Computed values

When zinc blende ZnO with Li on 25% of the cation sites and In on 25% of the cation sites (stress-free, one quasi-random Zn24Li12In12O48 cell) is calculated with r²SCAN (remark: not checked against measurements), the energy relative to the wurtzite phase is 39.0 meV per formula unit.

When gaseous CrO(OH) (name: hydroxooxochromium) is calculated with binary-encounter-Bethe (BEB) theory on G0W0 levels//ωB97X-D3(BJ) (remark: not checked against measurements), the total electron-impact ionization cross section at 10 eV is 0.0534 Å², the total electron-impact ionization cross section at 12 eV is 0.218 Å², the total electron-impact ionization cross section at 15 eV is 1.06 Å², the total electron-impact ionization cross section at 20 eV is 2.54 Å², the total electron-impact ionization cross section at 30 eV is 4.61 Å² and the total electron-impact ionization cross section at 50 eV is 6.58 Å².

When an In atom (neighbours O at 2.11, 2.12, 2.14, 2.18, 2.19 and 2.30 Å; nearest metal In at 3.08 Å) in amorphous In-Ga-Zn oxide (In:Ga:Zn = 1:1:2) (defect-free, quenched sample 7) is calculated with r²SCAN (remark: not checked against measurements; a learned potential made the glass), the initial-state In 1s binding-energy shift (relative to its element's mean in the defect-free film) is -0.49 eV.

We ran PBEsol on the band of the antisymmetric N-H stretch of weakly hydrogen-bonded NH2 bonded to Hf and Si (the higher in wavenumber of 2 such; one mode per cell) at the reacting site after the step N-H* + N-HfCl3* → (N)2HfCl2* + HCl (earlier: HfCl4 binds at N-H and loses Cl as HCl) on β-Si3N4(0001) with NH2 and NH coverages of 6.0 and 6.0 nm⁻² (cell area 1.5 nm²) (remark: such values missed their lab check in r2SCAN+rVV10; another conformer than in r2SCAN+rVV10; the product may have lower forms) and found that its harmonic wavenumber is 3438 cm-1.